tetragonal SrIrPdGa₂ in I4̄m2, #119
functional: r2SCAN
N(EF) with SOC: 0.44 per eV per atom

orthorhombic YPtSn₂ in Cmcm, #63
functional: r2SCAN
N(EF) with SOC: 0.30 per eV per atom

Sc4Sb2O in I4/mmm
functional: r2SCAN
N(EF) with SOC: 0.53 per eV per atom

Ta6NbPt in Amm2
functional: r2SCAN
N(EF) with SOC: 0.82 per eV per atom
binding energy per atom relative to free atoms (SOC included): 7.27 eV/atom

hexagonal Sc₃NiIr₂Al₃ in P6̄2m, #189
functional: r2SCAN
N(EF) with SOC: 0.59 per eV per atom
binding energy per atom relative to free atoms (SOC included): 5.34 eV/atom

TiRuOsGe in F-43m
functional: r2SCAN
N(EF) with SOC: 0.004 per eV per atom

orthorhombic BaAuIn₄ in Cmcm, #63
functional: r2SCAN
N(EF) with SOC: 0.30 per eV per atom

cubic HfCu₄Ag in F4̄3m, #216
functional: r2SCAN
N(EF) with SOC: 0.58 per eV per atom

rhombohedral Hf₃NbFe₈ in R3m, #160
functional: r2SCAN
N(EF) with SOC: 0.54 per eV per atom
binding energy per atom relative to free atoms (SOC included): 5.30 eV/atom

cubic YbCu₃Mn₄O₁₂ in Im3̄, #204
functional: r2SCAN+U
N(EF) with SOC: 0.31 per eV per atom

cubic CuInCr₄Te₈ in F4̄3m, #216
functional: r2SCAN+rVV10
N(EF) with SOC: 0.10 per eV per atom

YNiSn3 in Pbcm
functional: r2SCAN
N(EF) with SOC: 0.46 per eV per atom

trigonal CaSnRuO₆ in P3̄1c, #163
functional: r2SCAN
N(EF) with SOC: 0.45 per eV per atom

ZrVSn in I4/mmm
functional: r2SCAN
N(EF) with SOC: 0.37 per eV per atom

orthorhombic Ca₃Cu₄Sn₄ in Immm, #71
functional: r2SCAN
N(EF) with SOC: 0.45 per eV per atom

tetragonal Sr₂Ag₄AuGa₃ in P4̄m2, #115
functional: r2SCAN
N(EF) with SOC: 0.44 per eV per atom

Ni3Pt2 in P21/m
functional: r2SCAN
N(EF) with SOC: 0.81 per eV per atom
binding energy per atom relative to free atoms (SOC included): 4.81 eV/atom

V4RuIr5 in P4/mmm
functional: r2SCAN
N(EF) with SOC: 1.01 per eV per atom
binding energy per atom relative to free atoms (SOC included): 6.11 eV/atom

tetragonal Pd₂MnSn in P4/mmm, #123
functional: r2SCAN
N(EF) with SOC: 0.39 per eV per atom

cubic Tl₂SbCl₆ in Fm3̄m, #225
functional: r2SCAN+rVV10
N(EF) with SOC: 0.41 per eV per atom

tetragonal Ti₅NbSn₂ in I4/mmm, #139
functional: r2SCAN
N(EF) with SOC: 0.70 per eV per atom

orthorhombic SrPt₂In₃ in Cmcm, #63
functional: r2SCAN
N(EF) with SOC: 0.35 per eV per atom

hexagonal Ta₄NbS₈ in P6₃/mmc, #194
functional: r2SCAN
N(EF) with SOC: 0.29 per eV per atom
binding energy per atom relative to free atoms (SOC included): 5.88 eV/atom

orthorhombic SrYPt₂ in Pmn2₁, #31
functional: r2SCAN
N(EF) with SOC: 0.39 per eV per atom

monoclinic V₄W₂Zn₃C₃ in C2/c, #15
functional: r2SCAN
N(EF) with SOC: 0.41 per eV per atom
binding energy per atom relative to free atoms (SOC included): 5.35 eV/atom

tetragonal Ca₂Au₂Bi in P4/mbm, #127
functional: r2SCAN+rVV10
N(EF) with SOC: 0.36 per eV per atom

orthorhombic La₆Mg₅Sb in Cmmm, #65
functional: r2SCAN
N(EF) with SOC: 0.79 per eV per atom

hexagonal Sc₅ZrSn₃ in P6₃/mcm, #193
functional: r2SCAN
N(EF) with SOC: 0.63 per eV per atom

tetragonal Sr₂RhPt₃Bi₄ in P4̄m2, #115
functional: r2SCAN+rVV10
N(EF) with SOC: 0.56 per eV per atom

monoclinic Y₃RhAu in P2₁/c, #14
functional: r2SCAN
N(EF) with SOC: 0.72 per eV per atom

monoclinic Ir₂InSi in P2/m, #10
functional: r2SCAN
N(EF) with SOC: 0.20 per eV per atom

orthorhombic Y₄SbP₂ in Cmcm, #63
functional: r2SCAN+rVV10
N(EF) with SOC: 0.59 per eV per atom